Simulation summary

When the reaction acac* → CH3C(CH)O* + CH3CO* on Al-terminated RuAl(100) (acac: acetylacetonate) is calculated with harmonic transition-state theory on r2SCAN+rVV10//rev-vdW-DF2 (remark: the same calculation in rev-vdW-DF2 missed its lab check on barriers), the log10 k<sub>fwd</sub> (s⁻¹) at 200 °C is 8.4, the log10 k<sub>fwd</sub> (s⁻¹) at 300 °C is 9.2, the log10 k<sub>fwd</sub> (s⁻¹) at 400 °C is 9.8 and the log10 of the reverse rate constant in s⁻¹ at 300 °C, per site at unit coverages is 11.2. We ran r2SCAN+rVV10//rev-vdW-DF2 on the reaction CoCp(CO)2(g) + 3 SiH2Cl2(g) → CoSi2(s) + SiCl2(g) + 5/2 C2H2(g) + 2 CO(g) + H2(g) + 4 HCl(g) (remark: this method missed its lab check, putting depositions too far uphill) and found that its ΔE<sub>elec</sub> of reaction is 10.65 eV, its reaction Gibbs energy at 200 °C with all gaseous species at partial pressures of 1 bar is 5.79 eV, its reaction Gibbs energy at 300 °C with all gaseous species at partial pressures of 1 bar is 4.88 eV and its reaction Gibbs energy at 400 °C with all gaseous species at partial pressures of 1 bar is 3.97 eV. When the gas-phase reaction [HfEt4]2 → 2 HfEt4 is calculated with PBE0-D3(BJ) (remark: not checked against measurements), the ΔH<sub>diss</sub>(298 K) is 51.9 kJ mol⁻¹ and the entropy of reaction at 298 K and 1 bar is 282 J/(mol K). When polar orthorhombic Hf<sub>0.5</sub>Zr<sub>0.5</sub>O<sub>2</sub> with Ti substituting for 6.25% of the cations (lattice-matched to the polar phase's (001) plane under -2% biaxial strain, own minimum-energy orientation, cation disorder from a single Hf<sub>15</sub>Zr<sub>15</sub>Ti<sub>2</sub>O<sub>64</sub> SQS) is calculated with DFT (LDA) (remark: not checked against measurements), the shortest pseudocubic lattice parameter is 4.876 Å, the intermediate axis length of the pseudocubic unit cell is 5.082 Å and the max(a<sub>pc</sub>, b<sub>pc</sub>, c<sub>pc</sub>) is 5.201 Å. We ran DFT-HSE06 on the point defect F<sub>i</sub> in rhombohedral molybdenum disulfide and found that its nearest-neighbour distance d<sub>NN</sub> of F (neighbour: S), charge +1 is 1.55 Å. When the point defect Hf<sub>Ni</sub> in MnP-type nickel monosilicide (#62) is calculated with DFT-r2SCAN (remark: not checked against measurements), the trace of the relaxation volume tensor is 15.5 Å³, the dE_f/dε for biaxial strain in the (001) plane, tension positive is -157 meV/% and the strain coefficient of the formation energy for uniaxial stress along [100], tension positive is -51 meV/%. When a nearest-neighbor Cu<sub>Zn</sub>–H<sub>i</sub> pair in zinc oxide (charge 0, atom: O with 3 Zn at 1.94 Å and 1 Cu at 2.28 Å, 2.3 Å from the defect) is calculated with HSE06 ΔSCF on r2SCAN geometries (remark: such values missed their lab check), the binding-energy shift of the O 1s photoemission peak from its position in the defect-free material is -0.65 eV. We ran LAK on r2SCAN geometries on an O atom (bonded to 4 In; 2.64 Å from the defect) at interstitial H (charge -1; as H on metal; nearest metals In at 1.9 Å, In at 1.9 Å, In at 2.8 Å, In at 3.0 Å and In at 3.3 Å) in amorphous In-Ga oxide (In:Ga = 2:1) (remark: such values missed their lab check; a learned potential made the glass; usually not the lowest form at this charge; includes a lasting rearrangement of the glass) and found that its ¹⁷O quadrupole coupling constant (C_Q) is 2.29 MHz. We ran DFT-r2SCAN on a Si vacancy near the interface of SiO<sub>2</sub> on the (0001) and (000-1) faces of 4H-SiC (SiO<sub>2</sub> on Si-face 4H-SiC(0001), interface 1, 5.8 Å deep in the 4H-SiC, site with 4 C neighbours) (remark: one site in one model; the defect moves or rebonds away from this site; the same calculation in HSE06 missed its lab check) and found that its +2/+1 trap level above the valence band edge of 4H-SiC is 0.96 eV, its +1/0 trap level above the valence band edge of 4H-SiC is 1.59 eV and its 0/-2 trap level above the valence band edge of 4H-SiC is 1.89 eV. We ran ωB97M-V//ωB97X-D3(BJ) on the gas-phase dissociation Mo(NMe2)3⁺ → Mo(NMe2)2 + NMe2⁺ (remark: not checked against measurements; a ground state's spin is unsure; the ion is taken intact, though it has a lower isomer) and found that its 0 K dissociation energy is 6.20 eV. We ran r2SCAN+rVV10 on a free-standing (001) film of 2 cation layers cut from monoclinic (P21/c) Hf0.5Zr0.5O2 (Hf and Zr in alternate planes, with 2 H2O taken up on each face per 27 Å² cell) (remark: not checked against measurements; sensitive to the arrangement of H) and found that its interlayer spacing between cation layers 1 and 2 (numbered from the surface with the higher vacuum level) is 2.638 Å. We ran scalar-relativistic ωB97M-V on an isolated pair of neutral Zn and Sr atoms (lowest electronic state found, relative to the separate atoms) (remark: not checked against measurements) and found that its energy relative to the separated atoms at R = 0.25 Å is 11531.2 eV, its energy relative to the separated atoms at R = 0.3 Å is 7445.2 eV, its energy relative to the separated atoms at R = 0.35 Å is 4973.4 eV, its energy relative to the separated atoms at R = 0.4 Å is 3476.5 eV, its energy relative to the separated atoms at R = 0.45 Å is 2482.5 eV and its energy relative to the separated atoms at R = 0.5 Å is 1813.4 eV. When In-site-doped InP (F-43m) with 3.1×10²⁰ Mg atoms per cm³ (1.56% of that sublattice) (non-SOC calculation, ordered array of charge-neutral dopants, undoped r2SCAN+rVV10 cell parameters) is calculated with LAK on r2SCAN geometries (remark: not checked against measurements), the distance of E<sub>F</sub> below the VB edge is 0.102 eV and the energy difference between the conduction band edge and the Fermi level (E<sub>c</sub> − E<sub>F</sub>) is 1.715 eV. We ran transition-state theory on optB88-vdW//r2SCAN+rVV10 on MoOCl4 adsorbed on a full inhibitor layer of acetylacetone (enol) (bound by Hacac + OH* → C5H7O2* + H2O; 3.6 per nm²) on amorphous Al<sub>2</sub>O<sub>3</sub> with 7.2 OH/nm² (simulation cell cross-section 1.11 nm²) (remark: not checked against measurements; one patch of a glass that a learned potential made; the adsorbed precursor is ionized, so this holds only at about one per cell; the slab has a lower form; with estimated vibrations) and found that its Arrhenius activation energy E<sub>a</sub>,des for desorption of the intact molecule, T = 400 °C is 0.91 eV, its log10 of the molecular desorption rate constant in s⁻¹ at 250 °C is 7.8, its log10 of the molecular desorption rate constant in s⁻¹ at 400 °C is 9.8 and its log10 of the molecular desorption rate constant in s⁻¹ at 550 °C is 11.0. We ran PBE0-D3(BJ) on r2SCAN+rVV10 geometries on one Ar atom in GeS<sub>2</sub> (amorphous) (closest guest–host pair Ar···S at 3.02 Å, in one cell's bottleneck centred 2.53 Å from the nearest atom of the glass without the guest) (remark: not checked against measurements; a learned potential made the glass; the top is approximate, as no saddle converged) and found that its overall permeation barrier along the optimal minimum-energy path (MEP) through the glass, referenced to the isolated gas species is 0.48 eV and its diffusion energy barrier ΔE<sub>diff</sub> (top of the easiest pathway through the glass, with the lowest-energy site as zero) is 0.71 eV. When H2O2 adsorbed on hydroxylated monoclinic ZrO2(-111), with 4.5 bridging OH per nm² (coverage 0.75 per nm², intact) is calculated with RPBE-D3//r2SCAN+rVV10 (remark: not checked against measurements; at best metastable, as a reacted form is lower in r2SCAN+rVV10; a bond of the surface opens), the E<sub>slab</sub>+ads − E<sub>slab</sub> − E<sub>ads</sub>,free is -1.14 eV. We ran DFT-r2SCAN on Rh diffusion via vacancies in molybdenum (#229) (substituting for Mo, as a complex with a vacant Mo site) (remark: this method missed its lab check on differences between solutes) and found that its E<sub>a</sub> for diffusion, equilibrium c<sub>v</sub> is 3.88 eV and its E<sub>a</sub> for diffusion at constant c<sub>v</sub> is 0.77 eV. We ran r2SCAN+rVV10 on the reaction Si-N + HCl → Si-Cl + H-N of one molecule with one Si-N bond in hydrogenated amorphous silicon carbonitride (SiCN:H) with 39% H (modelled as Si36N22C28H54) (at one 1.77 Å bond picked for a low transition state, with the attacked Si bonded to 1 H, 1 N and 2 C, and the leaving N to 1 H and 2 Si at angles of 114° and 121° to the bond, before the molecule comes) (remark: the glass is a bond-switching model) and found that its Bader atomic charge Q of the attacked silicon centre is 2.83 e and its Bader charge of the leaving nitrogen is -1.95 e. We ran HSE06 ΔSCF on an added Al atom (bonded to 4 O at 1.74 to 1.82 Å; 6.4 Å into the amorphous InGaZnO4 from the interface) at Al on Ga's site with added H (charge +1; 6.1 Å into the amorphous InGaZnO4 from the interface) in a stack of amorphous HfO2 on amorphous InGaZnO4 (remark: atoms' shifts narrowly missed their lab check; one small model of the interface) and found that its Al 2p binding energy relative to the valence band maximum of amorphous InGaZnO<sub>4</sub>, calibrated to one measured peak is 72.16 eV. When interstitial W in wurtzite GaN (P63mc) (net spin 0 μB at charge +4 and 1 μB at charge +3, in a metastable form at charge +4) is calculated with DFT-r2SCAN (remark: such energies were too low in their lab check), the vertical photoluminescence energy for electron capture at charge +4 is 1.39 eV and the vertical absorption energy for exciting a valence band electron to the defect at charge +4 is 0.97 eV. We ran LAK on r2SCAN geometries on a Zn atom (bonded to 3 O; to 4 O without the defect; 2.59 Å from the defect) at an O vacancy holding two H (charge 0; as two H on metals; the missing O was bonded to 2 In and 2 Zn; nearest metals In at 2.2 Å, In at 2.2 Å, Zn at 2.6 Å, Zn at 3.1 Å and In at 3.7 Å) in amorphous multicomponent oxide with In, Ga and Zn cations in a mole ratio of 2:1:2 (remark: such values missed their lab check; a learned potential made the glass; the sign means little, as η is near 1) and found that its ⁶⁷Zn quadrupole coupling constant (C_Q) is 44.2 MHz. We ran CCSD(T)//ωB97X-D3(BJ) on the gas-phase DEA pathway of IrF<sub>3</sub>(OH) with IrF<sub>3</sub>⁻ as the ionic fragment and OH as the neutral fragment (remark: not checked against measurements; a ground state's spin is unsure) and found that its thermochemical reaction threshold ΔE(0 K) is 0.21 eV. When the Cl⁻ + Mo(CO)₅⁺ ion-pair channel of gas-phase MoCl(CO)₅ under electron impact is calculated with ωB97M-V//ωB97X-D3(BJ) (remark: not checked against measurements), the thermochemical reaction threshold ΔE(0 K) is 7.09 eV. When the gas-phase reaction InBr3(OH2) → InBr3 + H2O is calculated with a collision-limit estimate on ωB97M(2)//PBE0-D3(BJ) (remark: not checked against measurements), the upper bound on log10(k∞/s⁻¹) at 200 °C is 8.4, the upper bound on log10(k∞/s⁻¹) at 300 °C is 9.8 and the upper bound on log10(k∞/s⁻¹) at 400 °C is 10.8. When ring-C5 adsorbed on Rh(211) (ring-C5: a ring of bare carbon atoms) is calculated with RPBE//rev-vdW-DF2 (remark: the same calculation in rev-vdW-DF2 missed its lab check; the surface itself rearranges), the formation energy relative to CH<sub>4</sub>(g) and H<sub>2</sub>(g) is 10.61 eV. When the point defect Fe<sub>Hf</sub> in monoclinic hafnium oxide (charge -2, spin 2, about C1 symmetry, nucleus: O with 3 Hf at 2.11 to 2.19 Å and 1 Fe at 2.23 Å, 2.23 Å from the atom with the most spin, mean of 2 alike) is calculated with DFT-HSE06, the p contribution to the site's PAW-sphere spin magnetisation is 0.016 electrons. We ran RPBE//r2SCAN+rVV10 on the etch step (*Ge)2(*GeH)GeH + H2O(g) → (*Ge)2(*GeH)Ge(OH) + H2(g) (H2O replacing H) on H-Ge(100) surface (2×1, 1 H on each dimer atom) (supercell cross-section 1.28 nm²) (remark: r2SCAN+rVV10 missed its lab check on barriers) and found that its intrinsic activation barrier (referenced to the adsorbed reactants) is 1.77 eV, its energy of the transition state with respect to the infinitely separated reactants is 1.85 eV, its E(TS) − E(adsorbed products) is 1.72 eV and its max(E<sub>later</sub> − E<sub>earlier</sub>) over all pairs of states on the reaction pathway, desorption included is 1.85 eV. When the Mo/TaN/Mo via interface, bcc (110) on both sides, with ≈10 Å of melt-quenched TaN (lowest-energy structure of 3 small-cell samples, stack written from bottom to top, close-packed directions parallel) is calculated with PBEsol + Landauer transport (remark: the same calculation in r2SCAN missed its lab check on sharp joins of pure metals; a learned potential made the glass), the resistance-area product is 3.91 fΩ m², the average probability of electron reflection is 82.4 % and the G/A (Landauer) is 0.2109 ×10¹⁵ S/m². We ran DFT-PBEsol on Hf<sub>0.5</sub>Zr<sub>0.5</sub>O<sub>2</sub> in space group Pca2₁ (No. 29) ((101)-oriented film at -3% biaxial strain, single Hf<sub>16</sub>Zr<sub>16</sub>O<sub>64</sub> special quasirandom structure) (remark: not checked against measurements) and found that its tr(ε^S)/3 (static, relative) is 22.9, its out-of-plane static dielectric constant at fixed strain is 24.5, its direction-averaged optical permittivity is 5.35, its static dielectric constant along the long a axis at fixed strain is 20.6, its static dielectric constant along b at fixed strain is 23.1 and its κ along the polar axis c (static, fixed strain) is 24.9. We ran DFT-r2SCAN on Al interstitial in a-Nb<sub>2</sub>O<sub>5</sub> (charge state +3, averaged over cells) (remark: a learned potential made the glass) and found that its Al Bader charge, transition-state configuration of migration is 2.58 e, its net spin moment at the migration saddle point is 0 μ_B, its first-neighbor distance of Al at the saddle point for migration is 1.76 Å and its strain energy of the glass at the transition state of migration is 5.04 eV. When gaseous ZrH2F2⁻ (doublet, anion of: difluorodihydridozirconium) is calculated with ωB97X-D3(BJ), the zero-point energy is 0.352 eV, the lowest harmonic vibrational frequency is 115 cm^-1 and the highest harmonic vibrational frequency is 1470 cm^-1. When an O atom (neighbours In at 2.14 Å (which has 4 O), In at 2.17 Å (6 O), In at 2.37 Å (6 O), In at 2.38 Å (7 O); 2.74 Å from the defect) at an O vacancy holding one H (charge +1; as H on metal; the missing O was bonded to 2 In and 2 Zn; nearest metals Zn at 1.8 Å, Zn at 1.9 Å, In at 2.0 Å, In at 2.6 Å and In at 3.7 Å) in amorphous In-Ga-Zn oxide (In:Ga:Zn = 4:2:3) is calculated with HSE06 ΔSCF on r2SCAN geometries (remark: not checked against measurements; a learned potential made the glass; without the cell's charged background, about 0.2 eV higher per unit of positive charge), the O 1s XPS binding energy shift vs. the mean over O atoms in the defect-free film is -0.17 eV.